{"formula": "pseudomorphic Pt film on Fe(100)", "xc": "PBEsol", "remark": "the same calculation in r2SCAN+rVV10 missed its lab check on wetting", "energy per atom to add monolayer 1 from the unstrained bulk metal (negative if it wets) [eV]": -0.70, "energy per atom to add monolayer 2 from the unstrained bulk metal [eV]": 0.13, "energy per atom to add monolayer 3 from the unstrained bulk metal [eV]": 0.03, "change in surface energy from the first monolayer, against the bulk metal [J/m²]": -1.45}
{"formula": "pseudomorphic Nb film on Ir(100)", "xc": "PBEsol", "remark": "the same calculation in r2SCAN+rVV10 missed its lab check on wetting", "energy per atom to add monolayer 1 from the unstrained bulk metal (negative if it wets) [eV]": -0.57, "energy per atom to add monolayer 2 from the unstrained bulk metal [eV]": -0.11, "energy per atom to add monolayer 3 from the unstrained bulk metal [eV]": 0.21, "change in surface energy from the first monolayer, against the bulk metal [J/m²]": -1.24, "energy per atom to bury the first monolayer under the substrate's top layer [eV]": -0.69}
{"formula": "pseudomorphic Pd film on W(110)", "xc": "r²SCAN+rVV10", "remark": "this method missed its lab check on wetting; this method wrongly makes the bulk metal magnetic", "energy per atom to add monolayer 1 from the unstrained bulk metal (negative if it wets) [eV]": -0.89, "energy per atom to add monolayer 2 from the unstrained bulk metal [eV]": 0.01, "energy per atom to add monolayer 3 from the unstrained bulk metal [eV]": 0.17, "change in surface energy from the first monolayer, against the bulk metal [J/m²]": -2.02}
{"formula": "pseudomorphic Ti film on Au(100)", "xc": "r²SCAN+rVV10", "remark": "this method missed its lab check on wetting", "energy per atom to add monolayer 1 from the unstrained bulk metal (negative if it wets) [eV]": 0.00, "energy per atom to add monolayer 2 from the unstrained bulk metal [eV]": -0.43, "energy per atom to add monolayer 3 from the unstrained bulk metal [eV]": 0.13, "change in surface energy from the first monolayer, against the bulk metal [J/m²]": 0.00, "binding energy per atom of the first monolayer against free atoms (positive if bound) [eV]": 4.87, "energy per atom to bury the first monolayer under the substrate's top layer [eV]": -1.20}
{"formula": "pseudomorphic Os film on Fe(100)", "xc": "RPBE", "remark": "the same calculation in r2SCAN+rVV10 missed its lab check on wetting", "energy per atom to add monolayer 1 from the unstrained bulk metal (negative if it wets) [eV]": 0.69, "energy per atom to add monolayer 2 from the unstrained bulk metal [eV]": 0.36, "energy per atom to add monolayer 3 from the unstrained bulk metal [eV]": 0.26, "change in surface energy from the first monolayer, against the bulk metal [J/m²]": 1.35, "binding energy per atom of the first monolayer against free atoms (positive if bound) [eV]": 6.90, "energy per atom to bury the first monolayer under the substrate's top layer [eV]": -0.28}
{"formula": "pseudomorphic Ta film on Mo(100)", "xc": "rev-vdW-DF2", "remark": "the same calculation in r2SCAN+rVV10 missed its lab check on wetting", "energy per atom to add monolayer 1 from the unstrained bulk metal (negative if it wets) [eV]": -0.32, "energy per atom to add monolayer 2 from the unstrained bulk metal [eV]": -0.13, "energy per atom to add monolayer 3 from the unstrained bulk metal [eV]": -0.13, "change in surface energy from the first monolayer, against the bulk metal [J/m²]": -0.52, "binding energy per atom of the first monolayer against free atoms (positive if bound) [eV]": 8.58, "energy per atom to bury the first monolayer under the substrate's top layer [eV]": 0.12}
{"formula": "pseudomorphic Zn on Os(0001)", "xc": "r²SCAN+rVV10", "remark": "this method missed its lab check on wetting", "energy per atom to add monolayer 1 from the unstrained bulk metal (negative if it wets) [eV]": -0.85, "energy per atom to add monolayer 2 from the unstrained bulk metal [eV]": -0.15, "energy per atom to add monolayer 3 from the unstrained bulk metal [eV]": -0.06, "change in surface energy from the first monolayer, against the bulk metal [J/m²]": -2.11, "binding energy per atom of the first monolayer against free atoms (positive if bound) [eV]": 2.54, "energy per atom to bury the first monolayer under the substrate's top layer [eV]": 1.29}
{"formula": "pseudomorphic Au film on Ir(100)", "xc": "r²SCAN+rVV10", "remark": "this method missed its lab check on wetting", "energy per atom to add monolayer 1 from the unstrained bulk metal (negative if it wets) [eV]": -0.53, "energy per atom to add monolayer 2 from the unstrained bulk metal [eV]": -0.01, "energy per atom to add monolayer 3 from the unstrained bulk metal [eV]": 0.04, "change in surface energy from the first monolayer, against the bulk metal [J/m²]": -1.15, "binding energy per atom of the first monolayer against free atoms (positive if bound) [eV]": 4.35, "energy per atom to bury the first monolayer under the substrate's top layer [eV]": 1.64}
{"formula": "pseudomorphic Co film on Pt(110)", "xc": "r²SCAN+rVV10", "remark": "this method missed its lab check on wetting; the slab's magnetism may be an artefact; the reference is hcp Co, though this method puts fcc lower", "energy per atom to add monolayer 1 from the unstrained bulk metal (negative if it wets) [eV]": -0.45, "energy per atom to add monolayer 2 from the unstrained bulk metal [eV]": 0.77, "change in surface energy from the first monolayer, against the bulk metal [J/m²]": -0.66}
{"formula": "pseudomorphic V film on Pd(111)", "xc": "PBEsol", "remark": "the same calculation in r2SCAN+rVV10 missed its lab check on wetting", "energy per atom to add monolayer 1 from the unstrained bulk metal (negative if it wets) [eV]": 0.31, "energy per atom to add monolayer 2 from the unstrained bulk metal [eV]": -0.21, "energy per atom to add monolayer 3 from the unstrained bulk metal [eV]": 0.08, "change in surface energy from the first monolayer, against the bulk metal [J/m²]": 0.77, "energy per atom to bury the first monolayer under the substrate's top layer [eV]": -1.18}
{"formula": "pseudomorphic Os on Rh(111)", "xc": "r²SCAN+rVV10", "remark": "this method missed its lab check on wetting; the slab's magnetism may be an artefact", "energy per atom to add monolayer 1 from the unstrained bulk metal (negative if it wets) [eV]": 0.46, "energy per atom to add monolayer 2 from the unstrained bulk metal [eV]": -0.07, "energy per atom to add monolayer 3 from the unstrained bulk metal [eV]": 0.04, "change in surface energy from the first monolayer, against the bulk metal [J/m²]": 1.18, "binding energy per atom of the first monolayer against free atoms (positive if bound) [eV]": 8.10, "energy per atom to bury the first monolayer under the substrate's top layer [eV]": -0.42}
{"formula": "pseudomorphic Ti film on Rh(100)", "xc": "PBEsol", "remark": "the same calculation in r2SCAN+rVV10 missed its lab check on wetting", "energy per atom to add monolayer 1 from the unstrained bulk metal (negative if it wets) [eV]": -0.75, "energy per atom to add monolayer 2 from the unstrained bulk metal [eV]": -0.05, "energy per atom to add monolayer 3 from the unstrained bulk metal [eV]": 0.04, "change in surface energy from the first monolayer, against the bulk metal [J/m²]": -1.69, "binding energy per atom of the first monolayer against free atoms (positive if bound) [eV]": 6.58, "energy per atom to bury the first monolayer under the substrate's top layer [eV]": -0.94}
{"formula": "pseudomorphic Ni film on Pd(110)", "xc": "r²SCAN+rVV10", "remark": "this method missed its lab check on wetting; the program warned about an electronic state; the slab's magnetism may be an artefact", "energy per atom to add monolayer 1 from the unstrained bulk metal (negative if it wets) [eV]": 0.00, "change in surface energy from the first monolayer, against the bulk metal [J/m²]": 0.01, "binding energy per atom of the first monolayer against free atoms (positive if bound) [eV]": 4.84}
{"formula": "pseudomorphic Ta film on W(100)", "xc": "rev-vdW-DF2", "remark": "the same calculation in r2SCAN+rVV10 missed its lab check on wetting", "energy per atom to add monolayer 1 from the unstrained bulk metal (negative if it wets) [eV]": -0.67, "energy per atom to add monolayer 2 from the unstrained bulk metal [eV]": -0.16, "energy per atom to add monolayer 3 from the unstrained bulk metal [eV]": -0.15, "change in surface energy from the first monolayer, against the bulk metal [J/m²]": -1.06, "binding energy per atom of the first monolayer against free atoms (positive if bound) [eV]": 8.92, "energy per atom to bury the first monolayer under the substrate's top layer [eV]": 0.56}
{"formula": "pseudomorphic Zr film on Ta(100)", "xc": "r²SCAN+rVV10", "remark": "this method missed its lab check on wetting", "energy per atom to add monolayer 1 from the unstrained bulk metal (negative if it wets) [eV]": -0.84, "energy per atom to add monolayer 2 from the unstrained bulk metal [eV]": 0.30, "energy per atom to add monolayer 3 from the unstrained bulk metal [eV]": 0.01, "change in surface energy from the first monolayer, against the bulk metal [J/m²]": -1.23, "binding energy per atom of the first monolayer against free atoms (positive if bound) [eV]": 6.79, "energy per atom to bury the first monolayer under the substrate's top layer [eV]": 1.57}
{"formula": "pseudomorphic Ir on Ru(0001)", "xc": "rev-vdW-DF2", "remark": "the same calculation in r2SCAN+rVV10 missed its lab check on wetting", "energy per atom to add monolayer 1 from the unstrained bulk metal (negative if it wets) [eV]": -0.29, "energy per atom to add monolayer 2 from the unstrained bulk metal [eV]": 0.09, "energy per atom to add monolayer 3 from the unstrained bulk metal [eV]": 0.03, "change in surface energy from the first monolayer, against the bulk metal [J/m²]": -0.72, "binding energy per atom of the first monolayer against free atoms (positive if bound) [eV]": 8.00, "energy per atom to bury the first monolayer under the substrate's top layer [eV]": 0.31}
{"formula": "pseudomorphic Pt on monolayer MoS2", "xc": "rev-vdW-DF2", "remark": "the same calculation in r2SCAN+rVV10 missed its lab check on wetting", "energy per atom to add monolayer 1 from the unstrained bulk metal (negative if it wets) [eV]": 1.81, "energy per atom to add monolayer 2 from the unstrained bulk metal [eV]": 0.27, "energy per atom to add monolayer 3 from the unstrained bulk metal [eV]": 0.17, "change in surface energy from the first monolayer, against the bulk metal [J/m²]": 3.34}
{"formula": "pseudomorphic Ir on Pd(110)", "xc": "r²SCAN+rVV10", "remark": "this method missed its lab check on wetting; the program warned about an electronic state; the slab's magnetism may be an artefact", "energy per atom to add monolayer 1 from the unstrained bulk metal (negative if it wets) [eV]": 1.15, "energy per atom to add monolayer 3 from the unstrained bulk metal [eV]": 0.27, "change in surface energy from the first monolayer, against the bulk metal [J/m²]": 1.72, "binding energy per atom of the first monolayer against free atoms (positive if bound) [eV]": 6.43, "energy per atom to bury the first monolayer under the substrate's top layer [eV]": -0.60}
{"formula": "pseudomorphic Ag film on Ru(0001)", "xc": "RPBE", "remark": "the same calculation in r2SCAN+rVV10 missed its lab check on wetting", "energy per atom to add monolayer 1 from the unstrained bulk metal (negative if it wets) [eV]": -0.21, "energy per atom to add monolayer 2 from the unstrained bulk metal [eV]": 0.11, "energy per atom to add monolayer 3 from the unstrained bulk metal [eV]": 0.16, "change in surface energy from the first monolayer, against the bulk metal [J/m²]": -0.51, "binding energy per atom of the first monolayer against free atoms (positive if bound) [eV]": 2.22, "energy per atom to bury the first monolayer under the substrate's top layer [eV]": 1.38}
{"formula": "pseudomorphic V on Rh(111)", "xc": "PBEsol", "remark": "the same calculation in r2SCAN+rVV10 missed its lab check on wetting", "energy per atom to add monolayer 1 from the unstrained bulk metal (negative if it wets) [eV]": -0.05, "energy per atom to add monolayer 2 from the unstrained bulk metal [eV]": -0.15, "energy per atom to add monolayer 3 from the unstrained bulk metal [eV]": 0.14, "change in surface energy from the first monolayer, against the bulk metal [J/m²]": -0.12, "energy per atom to bury the first monolayer under the substrate's top layer [eV]": -1.11}
{"formula": "pseudomorphic Ti on Ir(110)", "xc": "RPBE", "remark": "the same calculation in r2SCAN+rVV10 missed its lab check on wetting", "energy per atom to add monolayer 1 from the unstrained bulk metal (negative if it wets) [eV]": -1.71, "energy per atom to add monolayer 2 from the unstrained bulk metal [eV]": 0.36, "energy per atom to add monolayer 3 from the unstrained bulk metal [eV]": -0.04, "change in surface energy from the first monolayer, against the bulk metal [J/m²]": -2.56, "binding energy per atom of the first monolayer against free atoms (positive if bound) [eV]": 6.52, "energy per atom to bury the first monolayer under the substrate's top layer [eV]": -0.36}
{"formula": "pseudomorphic Rh film on Nb(100)", "xc": "RPBE", "remark": "the same calculation in r2SCAN+rVV10 missed its lab check on wetting", "energy per atom to add monolayer 1 from the unstrained bulk metal (negative if it wets) [eV]": -1.29, "energy per atom to add monolayer 2 from the unstrained bulk metal [eV]": 0.60, "energy per atom to add monolayer 3 from the unstrained bulk metal [eV]": 0.19, "change in surface energy from the first monolayer, against the bulk metal [J/m²]": -1.87, "binding energy per atom of the first monolayer against free atoms (positive if bound) [eV]": 6.28, "energy per atom to bury the first monolayer under the substrate's top layer [eV]": 0.88}
{"formula": "pseudomorphic Au film on Rh(100)", "xc": "RPBE", "remark": "the same calculation in r2SCAN+rVV10 missed its lab check on wetting", "energy per atom to add monolayer 1 from the unstrained bulk metal (negative if it wets) [eV]": -0.46, "energy per atom to add monolayer 2 from the unstrained bulk metal [eV]": 0.05, "energy per atom to add monolayer 3 from the unstrained bulk metal [eV]": 0.09, "change in surface energy from the first monolayer, against the bulk metal [J/m²]": -1.00, "binding energy per atom of the first monolayer against free atoms (positive if bound) [eV]": 2.92, "energy per atom to bury the first monolayer under the substrate's top layer [eV]": 1.00}
{"formula": "pseudomorphic Mo film on Ir(100)", "xc": "PBEsol", "remark": "the same calculation in r2SCAN+rVV10 missed its lab check on wetting", "energy per atom to add monolayer 1 from the unstrained bulk metal (negative if it wets) [eV]": -0.04, "energy per atom to add monolayer 2 from the unstrained bulk metal [eV]": 0.05, "energy per atom to add monolayer 3 from the unstrained bulk metal [eV]": 0.45, "change in surface energy from the first monolayer, against the bulk metal [J/m²]": -0.09, "binding energy per atom of the first monolayer against free atoms (positive if bound) [eV]": 7.16, "energy per atom to bury the first monolayer under the substrate's top layer [eV]": -0.82}